Calculated properties

Within r2SCAN, BiSeTeTl(11-20) in R3m (8.7 Å slab) is found to have an EA of 3.64 eV. A sheet of β-GaS in P63/mmc (1 layer) was studied in HSE06@PBE, where its EA equals 3.45 eV. Within PBE+D3(BJ), Al3AsSb2(11-20) in P3m1 (10.6 Å slab) is found to have an EA of 4.40 eV. A nanosheet of MoTe2 (molybdenum ditelluride) was studied in HSE06, where its EA equals 3.49 eV. Within LDA, BiLi2S4Sc(010) in C2/m (3.8 Å slab) is found to have an EA of 3.01 eV. Within HSEsol, AlN2Sc(110) in P4/mmm (6.5 Å slab) is found to have an EA of 2.08 eV. A nanosheet of Al5InS2Se3Te was studied in PBEsol (remark: doubtful), where its EA equals 3.89 eV. The (11-20) surface of Li2ClBr in P3m1 (16.0 Å film) was studied in PBEsol, where its EA equals 2.01 eV. Within HSE06@PBE, Ge2N2O(010) in Cc (10.8 Å slab) is found to have an EA of 4.29 eV. Within LDA+SOC, AlAsGaN(11-20) in P3m1 (3.6 Å slab) is found to have an EA of 3.50 eV. Within PBE, the (001) facet of HfTiO4 (hafnium titanate) in P2/c (5.1 Å slab) is found to have an EA of 3.88 eV. Within r2SCAN, a nanosheet of 2H-SSeW (3-layer-thick film) (remark: doubtful) is found to have an EA of 3.43 eV. Within PBEsol, Ge5STe4(010) in Cm (8.1 Å slab) is found to have an EA of 4.02 eV. Ca2MgPb2Sr(100) in Pmn2_1 (7.6 Å slab) was studied in PBE, where its EA equals 3.38 eV. Ge3Si2Sn(11-20) in P3m1 (film thickness: 6.1 Å, termination: H) was studied in r2SCAN, where its EA equals 3.14 eV. zincblende hafnium monocarbide(110) (3.5 Å slab) was studied in PBEsol, where its EA equals 3.19 eV. Within PBEsol, the (110) facet of Ge (germanium) in Ia-3 (film thickness: 4.9 Å, termination: H) is found to have an EA of 3.44 eV. A-type lutetium(III) oxide(10-11) in P-3m1 (8.1 Å slab) was studied in HSEsol, where its EA equals 1.83 eV. In experiments on Lu2O3 (Ia-3), the electron affinity is 2 eV. hexagonal sodium phosphide(0001) in P6_3/mmc (13.2 Å slab) was studied in HSE06@PBE (remark: doubtful: the k-mesh, or the interpolation on it, may be too coarse), where its EA equals 1.98 eV. The (11-20) surface of wurtzite AlAs in P63mc (8.1 Å film) was studied in HSE06, where its EA equals 3.55 eV. In the lab, AlAs (zincblende, F-43m) shows an electron affinity of 3.5 eV (298 K). Cl3K2Na(110) in I4/mmm (12.4 Å slab) was studied in LDA, where its EA equals 1.92 eV. A nanosheet of HfS3SeZr in Cm (2-layer-thick film) was studied in LDA (remark: doubtful), where its EA equals 5.40 eV. Within PBE, the (11-20) surface of In2AlP2As in P3m1 (8.3 Å film) is found to have an EA of 3.90 eV. The (001) surface of MgO in Fm-3m (10.4 Å film) was studied in r2SCAN, where its EA equals 1.08 eV. As measured, MgO (Fm-3m) has an electron affinity of 0.85 eV.